First-principles data

W$_2$Mo$_2$S$_7$Se [Pm, No. 6] | MS2 | calculated energy band gap: 0.97 eV
Ba$_2$HfPbO$_6$ [P4/mmm, No. 123], -2.4% strain applied along the [001] axis | PET-OMAD-S+D3(BJ) (machine-learned potential) | strain-induced change in total energy: 7.125 meV atom⁻¹ | uniaxial stress (+ tensile, − compressive): -6.707 GPa
Ge3SSeTe [Cm], +6.75% shear strain between [010] and [001] | GLLB-SC | orientationally averaged effective hole mass (harmonic average): 0.158 m_0
Pb$_2$HgSn$_2$Te$_5$ [P4mm, No. 99] | DFT-PBEsol | volume per atom: 30.4 Å^3/atom
Ga$_3$AlO$_6$ [R3, No. 146], (0001)-plane biaxial strain: +1.5% | MACE-MPA-0 (machine-learned potential) | volume per atom: 9.8 Å^3/atom
SnSiO$_4$ [P2$_1$, No. 4], +4.5% [010] uniaxial strain, lateral dimensions fixed | DFT-PBE (remark: doubtful) | orientationally averaged effective hole mass (harmonic average): 4.059 m_0
Pb2SnTiO6 [Pm] | PBEsol+U | orientationally averaged effective hole mass (harmonic average): 0.717 m_0
Fe$_7$CoNi$_6$ [P4/mmm, No. 123], -1.2% strain applied along the [001] axis | DFT-PBEsol | magnetic moment per atom: 1.61 μB per atom
rutile VO$_2$ | DFT-r2SCAN (remark: doubtful) | wavenumber of the lowest-lying optical phonon at the Brillouin zone centre (negative if imaginary): -291.8 cm-1
TaW$_2$Mo [C2/m, No. 12], C2/m-type order, 44% pairs of dissimilar atoms | DFT-PBEsol | mean density of states in a window of roughly ±0.4 eV centred on E$_F$: 0.438 states/eV per atom
CdGeSb2Te5 [P3m1, no. 156], -1.5% biaxial strain parallel to (0001) | rev-vdW-DF2 | strain-induced change in total energy: 2.983 meV atom⁻¹ | average in-plane stress (tensile positive): -0.974 GPa
Sc$_3$InN$_4$ [C2/m, No. 12], (001)-plane biaxial strain: +1% | DFT (LDA) | strain-induced change in total energy: 3.014 meV atom⁻¹ | average in-plane stress (tensile positive): 4.181 GPa
PdPtSi$_2$ [P2$_1$/m, No. 11] | optB88-vdW (remark: doubtful: it includes the strain energy of another functional's geometry) | formation energy per atom: -0.53 eV per atom
Zr$_2$Ge$_2$TeO [P4mm, No. 99], at 10 GPa | MACE-MPA-0 (machine-learned potential) | volume per atom: 17.4 Å^3/atom
Zn$_3$S$_2$Se [P3m1, No. 156], P3m1-type order, 17% pairs of dissimilar atoms | DFT-PBEsol | formation energy per atom: -0.75 eV per atom
HfZr$_2$TaSi$_4$ [Pmmm, No. 47] | DFT-PBEsol | volume per atom: 16.9 Å^3/atom